formula & symmetry & method & result & experimental value \\
\hline
BIBO (bismuth triborate) & - & HSE06 & static ε$_r$ 8 & static permittivity = 12 (α, single crystal, 298 K, component eps11, constant stress) \\
magnesium plumbide & Fm$\bar{3}$m & vdW-DF2 & elastic stiffness constant C$_{33}$ 42.3 GPa; elastic stiffness constant C$_{44}$ 19.2 GPa; elastic stiffness constant C$_{66}$ 19.2 GPa & C44 = 30.9 GPa \\